r2SCAN ΔSCF on r2SCAN+rVV10 geometries gives a Si atom (bonded to 2 H and 2 I, and to O of the surface) of intact adsorbed SiH2I2 on pristine (0001) facet of α-phase Al2O3 (coverage 0.73 per nm²) (remark: not checked against measurements; at best metastable, as a reacted form is lower) a Si 2p3/2 core-level shift relative to Si bonded to 2 H and 2 I in gas-phase SiH2I2 of -0.19 eV, a silicon 2p3/2 binding-energy shift due to initial-state effects, relative to Si bonded to 2 H and 2 I in an isolated SiH2I2 molecule of 1.00 eV and a final-state component of the Si 2p3/2 CLS vs Si bonded to 2 H and 2 I in SiH2I2(g) of -1.19 eV. r2SCAN ΔSCF on r2SCAN+rVV10 geometries gives a Si atom (in C3H8ClOSi; bonded to O, C and Cl, and to O of the surface) of the adsorbed product of the step O-Si(nPr)Cl2* + H2O → O-Si(nPr)Cl(OH)* + HCl (earlier: Si(nPr)Cl3 binds at O-H and loses Cl as HCl) on α-cristobalite SiO2(101) with 4.9 Q³ silanols/nm² (coverage 0.61 per nm²) (remark: not checked against measurements; the product may have lower forms) a core-level Si 2p3/2 binding-energy shift (relative to Si bonded to C and 3 Cl in gaseous Si(nPr)Cl3) of -0.91 eV, an initial-state part of the Si 2p3/2 shift (relative to Si bonded to C and 3 Cl in gaseous Si(nPr)Cl3) of -0.66 eV and a final-state (screening) part of the Si 2p3/2 shift (relative to Si bonded to C and 3 Cl in gaseous Si(nPr)Cl3) of -0.25 eV. RPBE ΔSCF on r2SCAN+rVV10 geometries gives a Si atom (in C4H11NSi; bonded to H and N, and to 2 Ru and Al of the surface) of reacted SiH3(NEt2) (split into C4H11NSi (on Al and Ru) and 2 × H (on Ru)) on clean (110)-oriented RuAl surface (coverage 1.00 per nm²) (remark: not checked against measurements; other products may be lower) a core-level Si 2p3/2 binding-energy shift (relative to Si bonded to 3 H and N in gaseous SiH3(NEt2), after adding the adsorbate-free surface's work function) of -2.56 eV. HSE06 ΔSCF on r2SCAN+rVV10 geometries predicts that a Si atom (in C3H9Si; bonded to 3 C, and to O of the surface) of reacted SiMe3(OMe) (split into C3H9Si (on O) and CH3O (on Hf)) on hydroxylated monoclinic HfO2(-111), with 2.3 terminal OH and 2.3 bridging OH per nm² (coverage 0.76 per nm²) (remark: not checked against measurements; other products may be lower) has a core-level Si 2p3/2 binding-energy shift (relative to Si bonded to O and 3 C in gaseous SiMe3(OMe)) of -0.10 eV. PBEsol ΔSCF on r2SCAN+rVV10 geometries gives a Si atom (bonded to H and 3 C) of intact adsorbed SiHMe3 on adsorbate-free Si(100) with buckled Si-Si dimers in a p(2×2) arrangement (coverage 0.85 per nm²) (remark: not checked against measurements; less sure, as electrons probably drifted into a level that the hole pulls down) a core-level Si 2p3/2 binding-energy shift (relative to Si bonded to H and 3 C in gaseous SiHMe3) of -0.13 eV. PBEsol ΔSCF on r2SCAN+rVV10 geometries predicts that a Si atom (in ClH2Si; bonded to 2 H and Cl, and to O of the surface) of reacted SiH2Cl2 (split into ClH2Si (on O) and Cl (on Mo)) on Mo(110), with half a layer of O in threefold hollows (2×1) (coverage 0.89 per nm²) (remark: not checked against measurements; other products may be lower) has a Si 2p3/2 CLS (reference: Si bonded to 2 H and 2 Cl in SiH2Cl2 gas, adsorbate-free surface WF added) of -1.56 eV. HSE06 ΔSCF on r2SCAN+rVV10 geometries predicts that a Si atom (bonded to 3 Cl and Si) of intact adsorbed Si2Cl6 on amorphous Si3N4 with 4.3 NH2 and 4.3 NH per nm² (coverage 0.86 per nm²) (remark: not checked against measurements; one small patch, and a learned potential made the glass; the surface is metastable, as it has a lower form) has a Si 2p3/2 CLS vs. the Si site with 3 Cl and one Si as bonded neighbors in gas-phase Si2Cl6 of -2.53 eV. PBEsol ΔSCF on r2SCAN+rVV10 geometries gives a Si atom (bonded to H and 3 N) of intact adsorbed SiH(NMe2)3 on bare Ir(111) (coverage 0.98 per nm²) (remark: not checked against measurements; at best metastable, as a reacted form is lower) a core-level Si 2p3/2 binding-energy shift (relative to Si bonded to H and 3 N in gaseous SiH(NMe2)3, after adding the adsorbate-free surface's work function) of 0.61 eV. r2SCAN ΔSCF on r2SCAN+rVV10 geometries gives a Si atom (in H4NSi3; bonded to 2 H and N, and to Ru of the surface) of reacted trisilylamine (split into H4NSi3 (on O and Ru) and 5 × H (on Ru)) on Ru(0001) with a quarter monolayer of atomic oxygen adsorbed at hcp hollows in a (2×2) arrangement (coverage 0.99 per nm²) (remark: not checked against measurements; other products may be lower) a Si 2p3/2 binding energy shift relative to Si bonded to 3 H and N in gas-phase SiH3(NSi2H6), with the work function of the adsorbate-free surface added of -2.32 eV, an initial-state part of the Si 2p3/2 shift (relative to Si bonded to 3 H and N in gaseous SiH3(NSi2H6), after adding the adsorbate-free surface's work function) of 0.58 eV and a final-state (screening) part of the Si 2p3/2 shift (relative to Si bonded to 3 H and N in gaseous SiH3(NSi2H6), after adding the adsorbate-free surface's work function) of -2.90 eV. HSE06 ΔSCF on r2SCAN+rVV10 geometries gives a Si atom (bonded to N and 3 C; one of 2 alike) of intact adsorbed SiMe3(NHSiMe3) on clean amorphous InGaZnO4 surface (coverage 0.86 per nm²) (remark: not checked against measurements; one small patch, and a learned potential made the glass; a bond of the surface opens) a core-level Si 2p3/2 binding-energy shift (relative to Si bonded to N and 3 C in gaseous SiMe3(NHSiMe3)) of 0.84 eV.